| compound | symmetry | case | theory | remark | result | experiment |
|---|---|---|---|---|---|---|
| Ca7LiTe8F48 | R3m | - | r2SCAN0 | - | heat of formation -2.8 eV atom⁻¹ | - |
| half-Heusler SnPtMg | - | - | DFT (r2SCAN) | - | magnetic moment per atom 0.0 μB per atom | - |
| Sc2O2Se | P6_3/mmc | - | r2SCAN+rVV10 | - | theoretical density 4.70 g/cm^3; formation energy with respect to competing phases -13 meV/atom; atomization energy per atom 6.65 eV atom⁻¹ | - |
| SiTeS | Pnnn | - | r2SCAN+D4 | - | heat of formation -0.4 eV atom⁻¹ | - |
| Ca2CuRuO6 | P21/c | - | DFT (r2SCAN) | - | volume per atom 11 Å3/atom | - |
| Sn2Ca3Se5 | I4/mmm | - | r2SCAN+rVV10 | - | theoretical density 4.74 g/cm^3; formation energy with respect to competing phases 27 meV/atom; atomization energy per atom 4.27 eV atom⁻¹ | - |
| LuBa2H3O2 | Cccm | - | r2SCAN+U ΔSCF, scaled to measurement | - | estimated position of the lowest-energy 4f–5d absorption of trivalent cerium 2.09 eV | - |
| Hf6Sc23MgCsSe32S16 | P2/m | - | r2SCAN+rVV10 | - | heat of formation -1.9 eV atom⁻¹ | - |
| MgMoO3 | P-1 | (112) surface | DFT (r2SCAN) | - | surface formation energy 1.3 J m⁻² | - |
| CrMnFeAl3Si3 | C2/m | - | DFT (r2SCAN) | - | heat of formation -0.3 eV atom⁻¹ | - |
| Ra2P | I4/mmm | - | r2SCAN+D4 | - | theoretical density 6.73 g/cm^3; formation energy with respect to competing phases 133 meV/atom; electronic DOS g(EF) 0.53 per eV per atom | - |
| Ta2La2O7Cl2 | C2/m | - | DFT (r2SCAN) | - | heat of formation -3.3 eV atom⁻¹ | - |
| Ga2Ir5Hf | I4/mmm | - | DFT (PBEsol) | - | magnetic moment per atom 0.0 μB per atom | - |
| Ba5P3 | Cmcm | - | r2SCAN+rVV10 | the magnetic order is undecided | maximum on-site magnetic moment 0.03 μ_B; saturation magnetization 0.03 T; absolute spin polarisation at the Fermi level 56 % | - |
| InNbRu2 | Fm-3m | - | DFT (r2SCAN) | - | magnetic moment per atom 0.0 μB per atom | - |
| BeZn2Te3 | Imm2 | - | r2SCAN+rVV10 | - | theoretical density 5.54 g/cm^3; formation energy with respect to competing phases 9 meV/atom; atomization energy per atom 2.96 eV atom⁻¹ | - |
| Ho3Ac(OH)12 | P-6 | - | DFT (r2SCAN) | - | heat of formation -2.1 eV atom⁻¹ | - |
| BaTiN2 | P21/c | - | DFT (r2SCAN) | - | heat of formation -1.5 eV atom⁻¹ | - |
| InAgBaSe3 | Cmcm | - | r2SCAN+rVV10 | - | bulk modulus 49 GPa | - |
| Zr3AsN3 | C2/m | - | DFT (r2SCAN) | - | magnetic moment per atom 0.0 μB per atom | - |
| Y3ZrPt12 | P4/mmm | - | DFT (r2SCAN) | - | theoretical density 16.53 g/cm^3; formation energy with respect to competing phases 1 meV/atom; atomization energy per atom 6.45 eV atom⁻¹; electronic DOS g(EF) 0.59 per eV per atom | - |
| rhombohedral quicksilver | - | - | r2SCAN+rVV10 | - | theoretical density 13.37 g/cm^3; atomization energy per atom 0.74 eV atom⁻¹; electronic DOS g(EF) 0.293 per eV per atom | density = 14.26 g/cm³ (solid, single crystal, 227 K), cohesive energy = 68 kJ/mol (solid) |
| Zn2BaO3 | Cmc2_1 | - | r2SCAN+rVV10 | - | shear elastic modulus 29 GPa; tensile modulus 81 GPa | - |
| U2Ca2O7 | Fd-3m | - | DFT (r2SCAN) | - | magnetic moment per atom 0.0 μB per atom | - |